Calculated properties

Q: What does r2SCAN give for hexagonal-diamond Ge (P63/mmc) (+2.4% biaxial strain in the (0001) plane, other dimensions held) (remark: doubtful)?
A: The energy relative to the unstrained cell is 13.18 meV/atom.

Q: What does optB88-vdW give for wurtzite ZnTe (P63mc) (+5.4% shear strain between [1-100] and [11-20])?
A: The energy relative to the unstrained cell is 5.606 meV/atom and the shear stress is 1.119 GPa.